Computed values

| Compound | Space group | System | Method | Remark | Result | experimental value |
|---|---|---|---|---|---|---|
| HfZr2C2 | C2/c | - | Ziman's formula (on r²SCAN's electron-phonon coupling, with PBEsol's spin-orbit correction) | - | phonon-limited TCR at room temperature (r2SCAN, including any SOC correction) 0.441 % per K | - |
| Ga₄Al₂O₉ (gallium aluminum oxide) | C2/m | temperature: 300 | HSE | - | lattice thermal conductivity along the c axis at room temperature (BTE, HSE06) 15.21 W/m-K | - |
| BaAuSn3 | I4mm | - | r²SCAN | - | volumetric mass density 8.02 g/cm^3; energy above the lowest-energy combination of other phases -18 meV atom⁻¹; cohesive energy 3.61 eV atom⁻¹; density of states at the Fermi level 0.23 per eV per atom | - |
| GdAsTe | Pnma | temperature: 300 | Boltzmann equation in the hybrid HSE06 | without scattering by spins, k-mesh untested | average κL at room temperature (HSE06, BTE) 5.21 W/m-K; LTC in the most thermally resistive direction at room temperature from the phonon Boltzmann equation at the HSE06 level 3.65 W/m-K; max/min LTC anisotropy at room temperature (DFT-HSE06 + BTE) 1.98 | - |
| YZnPO | R-3m | temperature: 300 | HSE | - | κL along the highest-κL direction (BTE, HSE06, 300 K) 8.68 W/m-K; orientation-averaged phonon thermal conductivity at room temperature excluding phonon-isotope scattering (BTE with the HSE06 hybrid functional) 7.92 W/m-K; HSE06-BTE ratio of four-phonon to total scattering for heat-conducting modes at room temperature 6.4 %; thermal-conductivity-weighted median phonon mean free path at room temperature from HSE06 BTE calculations 58.2 nm; HSE06 lattice thermal conductivity in the a direction at room temperature from the phonon BTE 8.68 W/m-K; lattice contribution to the thermal conductivity along b at room temperature (Boltzmann transport, HSE06 hybrid functional) 8.68 W/m-K | - |
| mullite-type Bi₂Fe₄O₉ | - | temperature: 300, grain: 50, mass of: Bi, mass: 56.0 | Boltzmann equation in r²SCAN+U, with Bi's mass set to 56 | - | average phonon linewidth-to-frequency ratio at room temperature from the r2SCAN+U Boltzmann transport equation with the mass of one element modified 2.78 %; coherence fraction κC/κL at room temperature (r2SCAN+U, BTE, one element's mass changed) 14.24 %; ratio of four-phonon to total scattering for heat-transporting modes at room temperature in an r2SCAN+U BTE calculation with the mass of one atomic species altered 13.1 %; mean free path Λ50 at which the normalised cumulative κ_lat reaches 0.5 (r²SCAN+U BTE, one element's mass modified, T = 300 K) 54.4 nm | - |
| B2 O5 Sr1 Zn1 | C2 | - | r²SCAN | without LO-TO splitting | highest-frequency Γ mode without LO–TO splitting 1371 cm^-1 | - |
| WC-type VN | - | - | r²SCAN | - | formation energy from the elements -1.36 eV atom⁻¹ | VN (face centred cubic, Fm-3m): formation enthalpy = -218 kJ/mol, or -1.13 eV/atom |
| Sr4Ta2O9 | P-3c1 | - | HSE | - | formation energy from the elements -3.06 eV atom⁻¹ | - |
| Ca2 Ge1 O4 | Imma | - | r²SCAN | - | lattice thermal conductivity along the most conductive direction at room temperature (BTE, r2SCAN) 9.11 W/m-K | - |
| TiMoN₂ (titanium molybdenum nitride) | P6₃/mmc | temperature: 300, mass of: N, mass: 3.0 | Boltzmann equation in r²SCAN, with N's mass set to 3 | without scattering by electrons; metallic, and in good metals electrons carry most of the heat; the lattice part leaves out scattering by electrons, so may be too high | κL along b at room temperature (r2SCAN, phonon BTE, modified mass for one element) 90.76 W/m-K; c-axis lattice thermal conductivity at room temperature from the Boltzmann transport equation in r2SCAN with the atomic mass of one element altered 59.98 W/m-K | - |
| Al2 C1 Hf4 N1 | P3̄m1 | - | r²SCAN, from the optical spectrum | - | intraband plasma frequency 4.01 eV | - |
| MgCdSe2 | P-4m2 | - | HSEsol | - | ε(0) 7.8 | - |
| Sc4Se3S | Cmmm | (201) surface | r²SCAN | - | E_vac − EF 2.88 eV | - |
| Ba5Ga5Bi | P-6m2 | - | r²SCAN | - | calculated electronic band gap 0.00 eV | - |
| TiAlGe (titanium aluminum germanide) | Cmcm | (010) surface | r²SCAN | - | surface energy γ 1.10 J/m^2 | - |
| Zr-Rh-Cu compound Zr₂RhCu | P2₁/m | - | r²SCAN, for the best-conducting or the mean polarisation | above a zero of ε1 at 1.58 eV that is too damped to count | lowest plasmon energy for the electric field along the most conductive direction or averaged over directions 14.48 eV | - |
| Fe-Zn compound Fe₈Zn | I4/mmm | (301) surface | r²SCAN | - | E_vac − EF 4.77 eV | - |
| VFe₃Si₂ (vanadium iron silicide) | C2/m | (101) surface | r²SCAN | - | surface energy γ 2.33 J/m^2 | - |
| Y4CuTe3 | Cmmm | - | HSE | - | total magnetic moment per atom 0.00 Bohr magnetons per atom | - |
| Ba-Sr-Ga compound BaSr₂Ga₄ | Immm | - | r²SCAN | - | total magnetic moment per atom 0.00 Bohr magnetons per atom | - |
| As1 Hg1 In1 Se1 | R3m | - | HSE | - | calculated electronic band gap 0.20 eV | - |
| RbMn₂Se₄ (rubidium manganese selenide) | P2/m | double counting: fixed, bands: r2scan, kelvin: 600 | r²SCAN+DMFT at 600 K with no U on the anions and a fixed double counting | - | resistivity change with the assumed scattering rate scaled by 0.1 7 %; DMFT power factor in the paramagnetic state at 600 K 5.0 μW/(cm K²); electronic thermal conductivity κe in the paramagnetic state at 600 K from DMFT 2.1 W/m-K | - |
| BaAl₂Te₄ (barium aluminum telluride) | P4/nbm | (100) surface | r²SCAN+rVV10 | - | VBM depth below vacuum 5.76 eV | - |